Computed values

With r2SCAN ΔSCF, we obtain for a Zn atom (neighbours O at 1.85, 1.93, 2.00 and 2.11 Å; nearest metal Ga at 2.74 Å; 2.32 Å from the defect) at interstitial H (charge +1; as a hydroxyl; nearest metals Zn at 2.3 Å, In at 2.5 Å, In at 2.6 Å, Ga at 2.8 Å and Zn at 3.0 Å) in InGaZnO4 in the amorphous phase (remark: not checked against measurements; a learned potential made the glass; without the cell's charged background, about 0.2 eV higher per unit of positive charge) a Zn 2p XPS binding energy shift vs. the mean over Zn atoms in the defect-free film of 0.17 eV.